When Cs3Sb7 (Cm, #8) is calculated with HSEsol, the total magnetic moment per atom is 0.00 Bohr magnetons per atom.
When BiHgScS4 (C2/m, #12) is calculated with DFT (r2SCAN), the crystal density is 5.89 g/cm³, the formation energy with respect to competing phases is 24 meV per atom and the crystal binding energy relative to isolated atoms is 3.65 eV/atom.
When Y3Co8Sn4 (P63mc, #186) is calculated with DFT (r2SCAN), the crystal density is 7.86 g/cm³, the formation energy with respect to competing phases is 83 meV per atom, the crystal binding energy relative to isolated atoms is 4.49 eV/atom and the D(EF) is 0.56 per eV per atom.
We ran r2SCAN+rVV10 on CsTl2TaTe4 (I-42m, #121) and found that its total magnetic moment per atom is 0.00 Bohr magnetons per atom.